DFT results

Task: estimate the DFT-HSE06 result for BaAl2As2 [P21/c] (carriers: holes).
Answer: assured hole DOS mass m_dh calculated with the HSE06 hybrid functional 1.63 mₑ and minimum vertical separation between the two highest valence bands near the VBM (HSE06) 0.18 eV